Simulation summary

Compound; Space group; Case; Functional; Remark; Result
monoclinic AlGa2ScN4; Cm; -; HSE06; -; calculated E_gap 3.07 eV
tetragonal Cd3Ta; P4/mmm; Ti-on-Ta substitution, +0.5% biaxial strain in the (001) plane, 1/8 doping; PET-OMat-S (machine-learned potential); -; substitution energy E_sub -1.15 eV
tetragonal MoTaN; P4/nmm; C-on-N substitution, 1 out of 8; PBEsol; -; substitution energy E_sub 1.23 eV
monoclinic Nb14TaC6N9; Cm; -; PBE; -; DOS within ~0.4 eV of EF 0.451 states/eV per atom
MgHg3ZnTe5; Imm2; (100) surface, 9.1 Å film; optB88-vdW; doubtful: it includes the strain energy of another functional's geometry; specific surface energy 0.31 J/m2
GeSb2SeTe3; -; Sn-on-Sb substitution (next to 6 Te) in a sheet, dopant: Sn, 25%; PBE; doubtful; work function 4.33 eV
cubic TiSrO3; Pm-3m; Nb-on-Ti substitution, 1 out of 8; r2SCAN; doubtful; "net spin magnetic moment per cell 0.329 μB; maximum local spin moment 0.082 μB"
orthorhombic GaInPSb; Pmm2; neutral P-on-Sb antisite defect, 32-atom simulation cell, with respect to the elemental phases; BLYP; doubtful: it includes the strain energy of another functional's geometry; defect formation enthalpy ΔHf -0.98 eV